Crystal & System & Theory & Remark & Result \\
\hline
unmodified MgO (100) surface & ordered monolayer of the alcohol C8H18O (R-OH → RO* + H*, R = octyl, H* on a surface anion) & BEEF-vdW on rev-vdW-DF2 geometries & this kind of calculation missed its lab check; at one density or more, protons moved, so the layer isn't quite the equation's product & coverage Γ of lowest E per molecule (tested at 3.25, 3.79 and 4.55) 4.55 molecules/nm² \\
bare tetragonal SrTiO3(001), SrO-ended & ordered monolayer of the phosphonic acid C4H11O3P (R-PO(OH)2 → RPO3H* + H*, R = butyl, H* on a surface anion) & BEEF-vdW on rev-vdW-DF2 geometries & this kind of calculation missed its lab check; at one density or more, protons moved, so the layer isn't quite the equation's product; at one density or more, includes a rearrangement of the surface & coverage Γ of lowest E per molecule (tested at 2.2, 3.3 and 4.95) 2.20 molecules/nm² \\
clean Au(111) single-crystal surface & ordered monolayer of the carboxylic acid C13H10O2 (R-COOH → RCOO* + ½ H2, R = biphenyl-4-yl) & BEEF-vdW on rev-vdW-DF2 geometries & this kind of calculation missed its lab check; without the herringbone reconstruction & coverage Γ of lowest E per molecule (tested at 3.43, 3.92 and 4.58) 4.58 molecules/nm² \\
clean Cu(100) single-crystal surface & ordered monolayer of the alcohol C12H26O (R-OH → RO* + ½ H2, R = dodecyl) & BEEF-vdW on rev-vdW-DF2 geometries & this kind of calculation missed its lab check & coverage Γ of lowest E per molecule (tested at 3.94, 4.51 and 5.26) 4.51 molecules/nm² \\